MgIrZn2O6 [R3, no. 146]
functional: r2SCAN+SOC
electronic density of states near the Fermi level (within about 0.4 eV): 0.443 states/eV per atom

hcp Al [P63/mmc], As substituting for Al, 1 in 36
functional: r2SCAN-L
electronic density of states near the Fermi level (within about 0.4 eV): 0.417 states/eV per atom

Y2Pd3RhGe4 [C222, no. 21], platinum substitutional on palladium (4-fold site), 1 in 9
functional: r2SCAN+SOC
electronic density of states near the Fermi level (within about 0.4 eV): 0.459 states/eV per atom

L12 TiPt3 [Pm-3m, no. 221], barium substitutional on titanium, 1 in 8
functional: r2SCAN
remark: doubtful
electronic density of states near the Fermi level (within about 0.4 eV): 0.411 states/eV per atom

La2Ni2GeAs [P-6m2, no. 187], neutral germanium on the arsenic site, 24-atom cell
functional: r2SCAN
electronic density of states near the Fermi level (within about 0.4 eV): 0.727 states/eV per atom

IrInO4 [P2/c, no. 13]
functional: r2SCAN
electronic density of states near the Fermi level (within about 0.4 eV): 0.692 states/eV per atom

TaSn2 [Fddd]
functional: r2SCAN+SOC
electronic density of states near the Fermi level (within about 0.4 eV): 0.464 states/eV per atom

Hf2Zr2TiN5 [I4mm, no. 107], neutral zirconium on the hafnium site (site 1 of 2), 50-atom cell
functional: HSE03
electronic density of states near the Fermi level (within about 0.4 eV): 0.320 states/eV per atom

vanadium disulfide [P4_2/mnm, no. 136]
functional: MS-PBEl
electronic density of states near the Fermi level (within about 0.4 eV): 0.794 states/eV per atom

Ca5Pb3 [P63/mcm]
functional: r2SCAN
electronic density of states near the Fermi level (within about 0.4 eV): 0.607 states/eV per atom

Sc9ZrAl2 [P4/mmm]
functional: rSCAN
electronic density of states near the Fermi level (within about 0.4 eV): 1.250 states/eV per atom

Pd9In2Sb [P4/mmm, no. 123], neutral indium on the palladium site (site 4 of 4), 24-atom cell
functional: HSE06
electronic density of states near the Fermi level (within about 0.4 eV): 0.212 states/eV per atom

Hf2CuZn6 [P-3m1]
functional: HSE06
electronic density of states near the Fermi level (within about 0.4 eV): 0.496 states/eV per atom

AlB2-type HfB2 [P6/mmm], Zr substituting for Hf, 1 in 8
functional: LDA
electronic density of states near the Fermi level (within about 0.4 eV): 0.100 states/eV per atom

PtTe [R-3m], Zr substituting for Pt, 1 in 14
functional: rVV10
electronic density of states near the Fermi level (within about 0.4 eV): 0.533 states/eV per atom

Zr3Co2PdAl3 [P31m, no. 157]
functional: HSE06
electronic density of states near the Fermi level (within about 0.4 eV): 0.382 states/eV per atom

Ti6PdSb2 [P31m], neutral Sb vacancy, 27-atom cell
functional: LDA
electronic density of states near the Fermi level (within about 0.4 eV): 1.198 states/eV per atom

LaNi2Al3 [P6/mmm, no. 191], neutral lanthanum vacancy, 36-atom cell
functional: HSE06
electronic density of states near the Fermi level (within about 0.4 eV): 0.483 states/eV per atom

MgHfNi4 [F-43m, no. 216], neutral nickel on the magnesium site, 24-atom cell
functional: AM05
electronic density of states near the Fermi level (within about 0.4 eV): 0.792 states/eV per atom

LaIr2Al3 [Cmcm, no. 63], neutral lanthanum on the iridium site, 24-atom cell
functional: HSE06
electronic density of states near the Fermi level (within about 0.4 eV): 0.331 states/eV per atom

Ge2SiC [Pm, no. 6]
functional: GFN1-xTB (tight binding)
electronic density of states near the Fermi level (within about 0.4 eV): 0.059 states/eV per atom

RuB [Immm], Fe substituting for Ru, 6.25% Fe
functional: r2SCAN+SOC
electronic density of states near the Fermi level (within about 0.4 eV): 0.329 states/eV per atom

MoCrMnAl [F-43m]
functional: r2SCAN
remark: doubtful
electronic density of states near the Fermi level (within about 0.4 eV): 0.578 states/eV per atom
spin polarization around the Fermi energy: -78.56 %
maximum local spin moment: 1.752 Bohr magnetons

W2Pd3Pt3 [C222, no. 21]
functional: LDA
electronic density of states near the Fermi level (within about 0.4 eV): 0.626 states/eV per atom

TaRu3Si2 [P4/mmm, no. 123]
functional: vdW-DF3-opt2
electronic density of states near the Fermi level (within about 0.4 eV): 0.513 states/eV per atom

W3ReSSe7 [Pm]
functional: LDA
electronic density of states near the Fermi level (within about 0.4 eV): 0.268 states/eV per atom
maximum local spin moment: 0.000 Bohr magnetons

Y6GeP2Se3 [P-1, no. 2], neutral selenium vacancy (site 1 of 2), 36-atom cell
functional: r2SCAN+rVV10
electronic density of states near the Fermi level (within about 0.4 eV): 0.295 states/eV per atom

Rh3Cu5 [R-3m, no. 166], neutral copper vacancy (site 3 of 3), 32-atom cell
functional: vdW-DF-C09
electronic density of states near the Fermi level (within about 0.4 eV): 0.956 states/eV per atom

Y3CuO [Cmcm], (100) surface, 5.3 Å film
functional: BEEF-vdW
electronic density of states near the Fermi level (within about 0.4 eV): 1.075 states/eV per atom

NbSn2S6 [R-3, no. 148], neutral interstitial tin, 36-atom cell
functional: rVV10
electronic density of states near the Fermi level (within about 0.4 eV): 0.305 states/eV per atom

BaIr2Ga3 [Cmcm, no. 63]
functional: LDA
electronic density of states near the Fermi level (within about 0.4 eV): 0.426 states/eV per atom

Y3Au2Al3 [P31m, no. 157], cadmium substitutional on gold, 1 in 6
functional: HSE12s
electronic density of states near the Fermi level (within about 0.4 eV): 0.549 states/eV per atom